Computed values

With DFT-r2SCAN, we obtain for the Ba-Mg-Ag compound BaMg$_{3}$Ag$_{2}$ (Cmcm) a heat of formation of -0.15 eV/atom.
With DFT-r2SCAN, we obtain for In$_{2}$Si$_{2}$O$_{7}$ (C2/m) a lattice thermal conductivity along the most conductive direction at room temperature (BTE, r2SCAN) of 10.85 W/(m·K).
With r2SCAN with independent particles and HSE06's gap, at long wavelengths, we obtain for Cd$_{3}$Te$_{2}$S (P3m1) a static birefringence Δn (IPA) of 0.026 and a static refractive index in the independent-particle approximation of 2.59.
With DFT-PBEsol, we obtain for Co8Ge (I4/mmm) a shear modulus μ of 103 GPa and a modulus of elasticity of 269 GPa.
Calculations on Sc$_{3}$SeS$_{2}$ (Immm) (compare: mixture) with DFT-PBEsol yield a GGA-PBEsol atomic volume of 17.91 Å³ per atom and a formation energy calculated with the PBEsol functional of -1.893 eV/atom.
With r2SCAN+U, we obtain for NiFe$_{2}$Ti$_{3}$(PO$_{4}$)$_{6}$ (R3) (remark: the magnetic order is undecided) a net spin moment of 0.17 μ_B/atom.
Calculations on the (3 1 0) surface of Hf$_{2}$TiO$_{6}$ (hafnium titanium oxide) (Pbcn) with r2SCAN+rVV10 yield a surface energy of 1.73 J/m2.
With r2SCAN+rVV10 with independent particles and HSE06's gap, where absorption reaches 1 per μm, we obtain for Ga$_{3}$O$_{3}$N (R$\bar{3}$m) (remark: 0.76 eV above the gap) an absorption onset (α = 1 μm⁻¹) of 4.23 eV.
With DFT-r2SCAN, we obtain for Sc$_{8}$Se$_{3}$S$_{4}$ (C2/m) an intrinsic coherence length ξ$_{0}$ from r²SCAN of 921 nm, a λ$_{L}$ (clean limit, r2SCAN) of 89 nm, a λ⟨ω²⟩ (r2SCAN) of 188 meV², an ω$_{log}$ (r2SCAN) of 18.0 meV and a depairing critical current density in the clean limit of 1.39 MA/cm².
With a model fitted to full electron-phonon transport (PBEsol, on bands fitted to HSE06's), we obtain for BaAg$_{2}$O$_{2}$ (barium silver oxide) (I4$_{1}$/amd) an n-type PF_max (averaged over directions, model fitted to full electron-phonon matrix elements) of 3.2 μW/(cm K²).
Calculations on the (02$\bar{2}$1) surface of Nb-Cu-Al compound Nb$_{2}$CuAl$_{3}$ (R$\bar{3}$m) with DFT-r2SCAN yield a surface energy of 2.25 J/m2.
With r2SCAN+rVV10, we obtain for ZnInAsTe (Pmn2$_{1}$) (temperature: 300) a lattice thermal conductivity along the most conductive direction at room temperature (BTE, r2SCAN) of 13.01 W/(m·K), a Tr(κ$_{L}$)/3 of the isotopically pure material at room temperature (BTE, r2SCAN functional) of 11.72 W/(m·K), a four-phonon contribution to the total scattering rate of heat-carrying phonons at room temperature (BTE, r2SCAN) of 14.8 %, a cutoff MFP giving half of the total lattice thermal conductivity at room temperature by the BTE with the r2SCAN meta-GGA of 201.0 nm, a κ$_{L}$ along a at room temperature (BTE, r2SCAN) of 13.01 W/(m·K) and a lattice thermal conductivity along the b axis at room temperature (BTE, r2SCAN) of 10.67 W/(m·K).
Calculations on PdCrF$_{6}$ (palladium chromium fluoride) (P$\bar{1}$) with DFT-HSE06 yield a phonon MFP at 50% of cumulative κ$_{L}$ at room temperature from the HSE06 Boltzmann transport equation of 28.0 nm and a four-phonon scattering fraction for heat-carrying phonons at room temperature (BTE, HSE06) of 6.5 %.
Calculations on K$_{2}$GeSe$_{4}$ (P2$_{1}$/c) with AMSET without the carriers' screening of phonons (r2SCAN's bands fitted to HSE06's, with spin-orbit coupling) yield a Fröhlich scattering fraction for holes in the impurity-free crystal at 600 K of 98 %, a thermoelectric power factor (PF) anisotropy ratio, best/worst axis, with hole doping optimized for the best axis (AMSET, T = 600 K) of 2.8, a maximum p-type power factor along the best axis at 600 K from AMSET of 0.9 μW/(cm K²), a p-type conductivity at p = 10¹⁹ cm⁻³ and 600 K (AMSET) of 0.00 S/cm and an AMSET carrier mobility at a p-type doping level of 10¹⁹ cm⁻³ and T = 600 K of 0.0 cm²/(V s).
Calculations on Sr3Sc4O9 (R3) with r2SCAN with the gap of HSE06, with independent particles yield a largest principal refractive index in the long-wavelength limit of 1.97 and a Wemple–DiDomenico oscillator energy of 9.2 eV.
Calculations on the (1 0 0) surface of NaLiSi$_{2}$O$_{5}$·2H$_{2}$O (C2/c) with DFT-r2SCAN (remark: may be polar) yield a surface energy of 2.59 J/m2.
Calculations on BeIn2Te4 (I-4) with r2SCAN+rVV10 yield a ρ of 5.62 g/cm3, an energy above the convex hull of competing phases of -4 meV/atom and an E$_{coh}$ of 3.18 eV/atom.
Calculations on Sm3Rh3Al (Cmcm) with DFT-r2SCAN yield an intrinsic coherence length ξ$_{0}$ from r²SCAN of 2083 nm, a λ$_{L}$ (clean limit, r2SCAN) of 84 nm, a λ⟨ω²⟩ (r2SCAN) of 62 meV² and a logarithmic average phonon frequency ω$_{log}$ of 9.7 meV.
Calculations on SbSe$_{4}$I (C2/m) with vdW-DF-cx yield a computed VBM–CBM gap of 0.00 eV.
With r2SCANh, we obtain for Ba$_{4}$Nb$_{2}$WO$_{12}$ (barium niobium tungsten oxide) (R$\bar{3}$m) a heat of formation of -3.09 eV/atom.
Calculations on W$_{2}$Si (tungsten silicide) (I4/mcm) with Eliashberg theory (on r2SCAN's linear response, with PBEsol's spin-orbit correction) yield a clean-limit coherence length (r2SCAN, with any SOC correction) of 164 nm, a λ⟨ω²⟩ (r2SCAN, with any SOC correction) of 274 meV² and a logarithmic moment ω$_{log}$ of the Eliashberg spectral function at the r2SCAN level, after any spin-orbit correction of 16.7 meV.
With r2SCANh, of the electrons alone, at long wavelengths, we obtain for Sr$_{6}$Nb$_{2}$O$_{11}$ (strontium niobium oxide) (P1) an optical anisotropy Δn of 0.020 and a n of 1.900.
Calculations on the Fe-Pt-Al compound Fe$_{2}$Pt$_{3}$Al (Cmmm) with phonons alone in PBEsol, with the spins held in order, at 300 K yield an electron mean free path due to electron-phonon scattering at room temperature of 22.6 nm and a phonon-limited electrical resistivity at room temperature of 9.89 micro-ohm cm.
Calculations on Ruddlesden–Popper Sr$_{3}$Ti$_{2}$O$_{7}$ (I4/mmm) with DFT-PBEsol yield a net spin moment of 0.00 μ_B/atom.
With DFT-r2SCAN, we obtain for RbHfTe$_{2}$ (rubidium hafnium telluride) (R$\bar{3}$m) (ISPIN = 1) an atomic volume of 32.5 Å³ per atom.
Calculations on Zr$_{4}$N$_{3}$ (zirconium nitride) (R$\bar{3}$m) with anisotropic Eliashberg theory in r2SCAN yield an anisotropic Eliashberg T$_{c}$ (r2SCAN, with any spin-orbit correction) of 6.6 K.
With r2SCAN+D4, we obtain for Y2GeI2 (R-3m) a ρ of 5.08 g/cm3 and an energy above the convex hull of competing phases of -58 meV/atom.
With DFT-r2SCAN, we obtain for the Hf-Os-Cu compound Hf$_{3}$OsCu$_{2}$ (P$\bar{3}$m1) an atomic volume of 16.9 Å³ per atom.
Calculations on ZnTiNb$_{2}$O$_{8}$ (zinc titanium niobium oxide) (C2/c) with DFT-HSE06 yield a computed VBM–CBM gap of 4.51 eV.
With r2SCAN+rVV10, we obtain for the (1 1 3) surface of Nd-Pd-Bi compound NdPdBi$_{2}$ (P4/nmm) an electron work function of 4.01 eV.
Calculations on Ga$_{2}$GeSe (I$\bar{4}$2d) with DFT-HSE06 yield a net spin moment of 0.00 μ_B/atom.
With DFT-r2SCAN, we obtain for the Lu-Pd-Ga compound Lu$_{2}$Pd$_{3}$Ga (P$\bar{3}$m1) a ρ of 11.27 g/cm3, an energy above the convex hull of competing phases of 90 meV/atom, an E$_{coh}$ of 4.82 eV/atom and an electronic density of states at the Fermi level N(E$_{F}$) of 0.51 per eV per atom.